First-principles data

r²SCAN predicts that the tetragonal Mg$_{2}$SnSiN$_{4}$ (111) surface in I$\bar{4}$2m, #121 (remark: may be polar) has a surface energy per unit area of 2.26 J/m^2.
r²SCAN predicts that the monoclinic FeSbS (001) surface in P2$_{1}$/c, #14 (treated as non-magnetic) has a surface energy per unit area of 1.11 J/m^2.
r2SCAN+rVV10 predicts that the tetragonal Cs$_{2}$(N$_{3}$)Cl (113) surface in P4/mbm, #127 has a surface energy per unit area of 0.29 J/m^2.
r2SCAN+rVV10 predicts that the monoclinic CdBiP (13$\bar{1}$) surface in C2, #5 has a surface energy per unit area of 0.58 J/m^2.